{"compound": "Mg2Sn2GeO8", "space_group": "#12", "method": "rigid-ion Morse (force field)", "lowest ω_opt(Γ) (< 0 if imaginary) [cm-1]": 81.29}